compound & symmetry & system & method & result & measured \\
\hline
FeNiP & Pm & +1% biaxial strain in the (010) plane & PBE & maximum first-shell bond length around iron 2.720 Å; strain component in the direction normal to (010) -1.135 % & - \\
Cd$_{2}$MgSe$_{3}$ & P3m1 & uniaxial strain ∥ [1$\bar{1}$00]: +3% & r²SCAN0 & theoretical electronic band gap 2.9 eV & - \\
NaNO3 & R32 & - & LDA & relative permittivity ε$_{r}$ (electronic contribution, averaged over directions) 2.389; directionally averaged long-wavelength refractive index 1.546; optical birefringence (extraordinary minus ordinary) -0.233 & NaNO3 (nitratine, R-3c): refractive index = 1.5 (at 589 nm, mean refractive index); NaNO3 (nitratite, R-3c): size of the birefringence = 0.251 (at 589 nm, uniaxial negative) \\
ordered Sn$_{0.25}$Ge$_{0.75}$ & P$\bar{6}$m2 & +2% equibiaxial strain in (0001) & PET-MAD-S 1.6+D3(BJ) (machine-learned potential) & V/N 27 A^3/atom & - \\